First-principles data

Formula & Space group & System & Theory & Result \\
\hline
HfV2H4 & I41/a & Ni substituting for V, 12.5% Ni & r²SCAN & a-axis length 5.362 Å; unit-cell parameter c 7.806 Å; mean dopant-site bond length (CN = 4) 1.669 Å; atomic volume change ΔΩ/Ω0 -1.052 % \\
In2GaP2As & Cm & Hg substituting for In (next to 1 As and 3 P), 1 in 12 & HSE & calculated largest Eg near the Fermi energy 1.008 eV; calculated energy separation between the highest filled and lowest empty states 0.000 eV \\
SrHgAs2O7 & P-1 & Ga substituting for Hg, 1 in 4 & r²SCAN & a-axis length 5.773 Å; unit-cell edge length b 7.197 Å; unit-cell parameter c 7.564 Å; mean dopant-site bond length (CN = 6) 2.031 Å; atomic volume change ΔΩ/Ω0 -1.806 % \\
Sc₄Ni₈Pt₈Zn₃Au & Fmm2 & - & GGA-PBEsol & cell volume per atom 14 Å^3/atom \\
Ta₂Cr (001) & I4/mmm & thickness t = 4.8 Å & PBEsol+DMFT & largest long-lived d-shell local moment in the paramagnetic state 0.125 μ_B; instantaneous d-shell moment (maximum over sites) 1.747 μ_B; quasiparticle mass enhancement factor m*/mb 1.038 \\
TaPd2 & Immm & Si substituting for Pd, 1 in 18 & r2SCAN+D3(BJ)-ATM & substitution energy 0.2 eV \\
SrPt₄As₆ & C2/c & Te substituting for As (TeAs) (site 1 of 3), sublattice concentration 1/24 & GGA-PBEsol & substitution energy 0.6 eV \\
EuNiGe₃ (100) & I4mm & thickness t = 6.4 Å & GGA-PBEsol & work function Φ 4.1 eV \\